Calculated properties

Q: What does transition-state theory on HSE06-D3(BJ)//r2SCAN+rVV10 give for the reaction O-[C3H9Si]* + LaCp3 → O-La(C5H5)2* + [C3H9Si]C5H5 (LaCp3 = tris(cyclopentadienyl)lanthanum) at a full inhibitor layer of (dimethylamino)trimethylsilane (bound by SiMe3(NMe2) + H* → SiC3H9* + C2H7N; 2.8 per nm²), less one molecule per cell, on amorphous SiO2 with 4.1 OH/nm² (1.45 nm² periodic slab, gas held at 10 Pa) (remark: not checked against measurements; one patch of a glass that a learned potential made; the slab has a lower form; with estimated vibrations)?
A: The log10 of the net rate per site in s⁻¹, ignoring competing reactions (150 °C) is -29.4, the log10 of the net rate per site in s⁻¹, ignoring competing reactions (250 °C) is -24.2 and the log10 of the net rate per site in s⁻¹, ignoring competing reactions (350 °C) is -20.7.

Q: What does r2SCAN+rVV10 give for the reaction Mo(cht)(CO)3 → Mo(cht)(CO)2* + CO* (and then CO leaves to the gas; Mo(cht)(CO)3 = tricarbonyl(cycloheptatriene)molybdenum) at a full inhibitor layer of ethanol (bound by EtOH → C2H5O* + ½ H2; 6.7 per nm²), less one molecule per cell, on bare TiN(100) (1.78 nm² cell) (remark: not checked against measurements)?
A: The reaction energy (from the separated reactants to the adsorbed products) is 0.59 eV and the reaction energy (from the separated reactants to the separated products) is 1.34 eV.